Computed values

When ZnAu4Sc2La [No. 166] is calculated with r2SCAN, the interband ε2 (0.5 eV) is 76, the interband ε2 (0.75 eV) is 60, the interband ε2 (1 eV) is 55, the interband ε2 (1.25 eV) is 41, the interband ε2 (1.5 eV) is 23 and the interband ε2 (2 eV) is 9.6.

When GaIrMo [No. 107] is calculated with r2SCAN, the interband ε2 (3 eV) is 26 and the interband ε2 (5 eV) is 12.

We ran r2SCAN+rVV10 on CaAl2I8 [C2/m] and found that its energy of formation is -1.04 eV/atom.

When C13SbN2H11Br2 [Cm] is calculated with r2SCAN+rVV10, the mean electron mass is 5.40 m_e.